Computed values

orthorhombic Mg14YSn [Amm2, #38], substitutional Cd impurity at the Mg site (Cd_Mg) (site 4 of 7), 1/42 substitution | LDA (remark: doubtful: it includes the strain energy of another functional's geometry) | energy of substitution -0.38 eV
orthorhombic ZrCoZn4 [Pmma, #51], neutral missing Co atom (v_Co), 24-site supercell | HSE06 | N(E) within ~0.4 eV of EF 0.369 states/eV per atom
orthorhombic KScRu2O6(100) surface [Imm2, #44], 11.3 Å thick layer | PBEsol | N(E) within ~0.2 eV of EF 0.661 states/eV per atom | spin polarisation near the Fermi level -0.26 % | largest atomic spin magnetic moment 0.340 μ_B
Y2ScGa6 [P6/mmm], (10-10) surface, 12.7 Å film | r2SCAN | work function Φ 4.19 eV
rhombohedral ordered Hg0.6Zn0.4Te [R3m, #160] | Stillinger-Weber (force field) | average volume per atom 31.4 Å3/atom
orthorhombic Cu10Hg4AlGa [Cmmm, #65] | PET-OMAD-S (machine-learned potential) | polycrystalline shear modulus in the Voigt-Reuss-Hill approximation 27.90 GPa | aggregate Young's modulus Y (VRH) 77.68 GPa | highest zone-center phonon frequency of the computed cell 288.7 cm^-1 | ν_VRH 0.392 | polycrystalline longitudinal sound velocity 3.700 km/s | aggregate shear-wave velocity VS 1.558 km/s
monoclinic SrCuInSe3 [P21/m, #11] | HISS+SOC (remark: doubtful) | directionally averaged hole effective mass (harmonic mean) 0.661 mₑ
hexagonal LaH3O3, neutral missing H atom (v_H), 28-site supercell, all Δμ = 0 relative to the elemental phases | mBEEF (remark: doubtful: it includes the strain energy of another functional's geometry) | E_form 2.55 eV